Calculated properties

With r²SCAN, we obtain for Sc4PtGe3 (Pmm2) a mean Bader charge (Sc) of 1.55 e, a mean Bader charge (Pt) of -1.99 e and a mean Bader charge (Ge) of -1.41 e.
With r²SCAN, we obtain for Zr6NiTe2 (P-62m) a mean Bader charge (Zr) of 0.92 e, a mean Bader charge (Ni) of -2.07 e and a mean Bader charge (Te) of -1.73 e.
Calculations on FrNaS (P4/nmm) with r2SCAN+rVV10 yield a mean Bader charge (Fr) of 0.74 e, a mean Bader charge (Na) of 0.82 e and a mean Bader charge (S) of -1.56 e.
Calculations on CaPd4Ga2Al (R-3m) with r²SCAN yield a mean Bader charge (Ca) of 1.42 e, a mean Bader charge (Pd) of -1.02 e, a mean Bader charge (Ga) of 0.35 e and a mean Bader charge (Al) of 1.95 e.